According to r²SCAN, rhombohedral MoBe₃ in R-3m has a formation energy of -0.26 eV/atom.